{"formula": "BeZnGe2As2P2", "sg": "C2, #5", "xc": "GGA-PBEsol", "volume [Å³ per atom]": 20}